Calculated properties

revPBE gives trigonal Cu2AsCl in #156 an average DOS within approximately ±0.2 eV of the Fermi level of 0.377 states/eV per atom and an average Fermi velocity of 4.937 10⁵ m/s.
r2SCAN meta-GGA predicts that trigonal CaTiO2Te in #156 has an average DOS within approximately ±0.2 eV of the Fermi level of 0.145 states/eV per atom.
DFT (PBE) predicts that tetragonal ZrTi2N2O in #107 (+0.5% biaxial strain in the (100) plane) has an average DOS within approximately ±0.2 eV of the Fermi level of 0.527 states/eV per atom.
r2SCAN+rVV10 predicts that hcp Mg in P63/mmc has an average DOS within approximately ±0.2 eV of the Fermi level of 0.333 states/eV per atom and an average Fermi velocity of 10.12 10⁵ m/s.
DFT (PBE) predicts that TaWC2 in P-3m1 has an average DOS within approximately ±0.2 eV of the Fermi level of 0.471 states/eV per atom and an average Fermi velocity of 4.447 10⁵ m/s.
r2SCAN meta-GGA predicts that cubic Mo3Ir in #223 has an average DOS within approximately ±0.2 eV of the Fermi level of 1.074 states/eV per atom.
r2SCAN meta-GGA predicts that cubic Lu3ZrSe4 in #221 (remark: doubtful) has an average DOS within approximately ±0.2 eV of the Fermi level of 0.632 states/eV per atom.
WC predicts that orthorhombic HfTi2NbN4 in #25 (at 6 GPa) has an average DOS within approximately ±0.2 eV of the Fermi level of 0.389 states/eV per atom.